Calculated properties

At the MACE-MPA-0 (machine-learned potential) level, Fe<sub>9</sub>Al<sub>2</sub>Ga in C2/m, #12 (C2/m order) shows a volume of 12.1 Å³/atom.
At the PBE0 level, Ca<sub>2</sub>B<sub>2</sub>SiO<sub>7</sub> in P-42<sub>1</sub>m, #113 (-1% uniaxial strain along [100]) shows a theoretical smallest direct gap of 8.610 eV.
According to MACE-MPA-0+D3(BJ) (machine-learned potential), LiO<sub>2</sub>Br in P4<sub>2</sub>/ncm, #138 (-2.4% biaxial strain in the (001) plane) has an energy relative to the unstrained cell of 2.922 meV/atom and a mean in-plane stress, positive in tension of -1.480 GPa.
At the optB88-vdW level, Ni<sub>2</sub>W<sub>2</sub>Si<sub>3</sub>Ge in P4mm, #99 (+4.5% shear strain between [100] and [001]) shows a theoretical band gap of 0.00 eV.